Calculations on monoclinic Zr₆Hf₂SiCN₄ in C2 with PET-MAD-S 1.6 (machine-learned potential) yield a transverse speed of sound in a polycrystal of 3.816 km/s and an elastic Debye temperature of 508.5 K.